Calculated properties

When a surface Al atom (bonded to 4 O; 3.0 Å below the adsorbate-free surface's top heavy atom) beside reacted W(NtBu)2(NMe2)2 (turned into C12H31N4W (with H from the slab, on O)) on OH-terminated amorphous Al2O3 (7.2 OH nm⁻²) (areal coverage of 0.45 per square nanometer) is calculated with HSE06 ΔSCF on r2SCAN+rVV10 geometries (remark: its lab check passed, but had no case like this; one small patch, and a learned potential made the glass; the surface is metastable, as it has a lower form; its calibration, in a metal, may not carry over; other products may be lower), the Al 2p3/2 XPS peak position on a binding-energy scale zeroed at the adsorbate-free surface's vacuum level and calibrated with one measured line is 79.31 eV.
We ran HSE06 on r2SCAN+rVV10 geometries on 2H-WS2 (P63/mmc) with Ta on 3.12% of the W sites (5.7×10²⁰ cm⁻³) (bulk layered crystal, periodic array of neutral dopants, at the undoped r2SCAN+rVV10 lattice, no spin-orbit coupling) (remark: not checked against measurements) and found that its penetration of the Fermi level into the valence band of the impurity-free host with as many holes in a uniform negative background is 0.395 eV.
We ran HSE06 (relaxed in HSE06) on O_i defect in amorphous In-Zn oxide, cation ratio In:Zn = 1:1 (site average) (remark: a learned potential made the glass; not checked against measurements, and a related check on crystals missed; the sites that gave a value needn't be typical) and found that its (0/-) acceptor level below the conduction band is 0.23 eV and its (0/-) acceptor level above the valence band is 1.83 eV.
When diffusion of interstitial hydrogen in trimolybdenum silicide in Pm-3n (without tunneling correction, p(H2) = 1 bar, dilute limit assumed, compound formation ignored) is calculated with RPBE + harmonic transition-state theory on rescaled r2SCAN geometries and vibrations (remark: not checked against measurements), the log10 P (permeability in atoms/m/s, T = 100 °C) is -0.6, the log10 P (permeability in atoms/m/s, T = 400 °C) is 8.1 and the log10 P (permeability in atoms/m/s, T = 800 °C) is 12.2.